First-principles data

TaLi2SbO6 in R3, rhombohedral, Ti dopant on a Ta site, site fraction 1/4; DFT-r2SCAN; ΔE_sub: 2.64 eV